At the DFT-PBE level, V_Al^{0} in ZrTaAlC in No. 164 (32-atom cell) shows a N(E) within ~0.4 eV of E_F of 0.446 states/eV per atom.